First-principles data

MACE-MPA-0 (machine-learned potential) gives V2Ti2CN (1 0 0) (#12) (10.2 Å film) a γ_surf of 2.46 J m⁻².

PBEsol gives wurtzite indium antimonide (10-10) (8.0 Å film) a γ_surf of 0.37 J m⁻².

CHGNet 0.3.0 (machine-learned potential) gives the (1 0 0) surface of zirconium copper silicide (ZrCuSi2) (#129) (3.7 Å film) a γ_surf of 1.14 J m⁻².

SevenNet-l3i5 (machine-learned potential) gives the (0 0 1) surface of indium scandium aluminum oxide (InScAl2O6) (#14) (10.3 Å film) a γ_surf of 0.98 J m⁻².

AM05 gives L10 iron palladium (1 1 0) (5.7 Å film) (remark: doubtful: it includes the strain energy of another functional's geometry) a γ_surf of 2.20 J m⁻².

PBE gives the (0 0 1) surface of magnesium fluoride (MgF2) (#205) (9.9 Å film) (remark: doubtful: it includes the strain energy of another functional's geometry) a γ_surf of 0.74 J m⁻².

SevenNet-l3i5 (machine-learned potential) gives the (0001) surface of In2S3 (R-3c) (11.7 Å film) a γ_surf of 0.04 J m⁻².

PBEsol+D3(BJ) gives the (0001) surface of corundum-type In2O3 (R-3c) (7.4 Å film) (remark: doubtful: it includes the strain energy of another functional's geometry) a γ_surf of 1.51 J m⁻².